Crystal & Space group & Case & Method & Result \\
\hline
Y2Sc2InN5 & I4/mmm & -0.5% biaxial strain in the (001) plane & DFT (PBE) & a 3.330 Å; lattice parameter c 23.71 Å; ρ_calc 5.718 g/cm3; avg. NN distance r_NN 2.274 Å; shortest In–X distance (X in the first shell) 2.354 Å; longest In–neighbour distance in the first coordination sphere 2.527 Å \\
ZrTi₃O₈ & Pmmm & - & DFT (PBEsol) & a 3.027 Å; cell parameter along the b axis 6.580 Å; lattice parameter c 6.602 Å; ρ_calc 4.582 g/cm3; avg. NN distance r_NN 1.964 Å \\